Simulation summary

4H-ZnS in P63mc, +0.5% biaxial strain in the (0001) plane; LDA; directional harmonic mean hole mass ⟨1/m_h*⟩⁻¹ 0.386 m0; E_strained − E_unstrained 0.391 meV/atom; average in-plane normal stress (+ tensile, − compressive) 0.848 GPa; vs experimental value: unstrained ZnS (wurtzite, P63mc): hole mass 0.6 m_e
Ba₃ZrTi₂O₉ in Pmm2, #25, under an applied pressure of 5 GPa; PBEsol (remark: doubtful); directional harmonic mean hole mass ⟨1/m_h*⟩⁻¹ 1.247 m0
SrMgOS in R3m, #160, under an applied pressure of 12 GPa; PBE; directional harmonic mean hole mass ⟨1/m_h*⟩⁻¹ 0.624 m0
ordered Cd₀.₅Hg₀.₅I₂ in C2/m, #12; PBE (remark: doubtful); directional harmonic mean hole mass ⟨1/m_h*⟩⁻¹ 0.748 m0
HgSnS₂ in P-6m2, #187; r2SCAN+rVV10 (remark: doubtful: the gap is so narrow that the bands may be inverted); directional harmonic mean hole mass ⟨1/m_h*⟩⁻¹ 0.586 m0
gallium monophosphide in R-3m, #166, (10-10) plane strained biaxially by -1.6%; mBJ; directional harmonic mean hole mass ⟨1/m_h*⟩⁻¹ 0.316 m0; vs experimental value: unstrained GaP (F-43m): hole mass 0.5 m_e (298 K)
Na2CdSe2O6 in R-3m; LDA; directional harmonic mean hole mass ⟨1/m_h*⟩⁻¹ 4.356 m0
Sn₃ICl₅, two-dimensional structure; RPBE; directional harmonic mean hole mass ⟨1/m_h*⟩⁻¹ 1.923 m0
SnGeO4 in C2/m, on the lattice of SnSiO4; r2SCAN (remark: doubtful); directional harmonic mean hole mass ⟨1/m_h*⟩⁻¹ 3.040 m0
Mg4ZrSnO8 in P2/m, +4.5% biaxial strain in the (001) plane, other dimensions held; LAK; directional harmonic mean hole mass ⟨1/m_h*⟩⁻¹ 2.148 m0
ordered MoSe₀.₅S₁.₅, two-dimensional structure; PW91 (remark: doubtful); directional harmonic mean hole mass ⟨1/m_h*⟩⁻¹ 0.444 m0
ordered Ga₀.₅Al₀.₅Sb in F-43m, #216; PBE; directional harmonic mean hole mass ⟨1/m_h*⟩⁻¹ 0.097 m0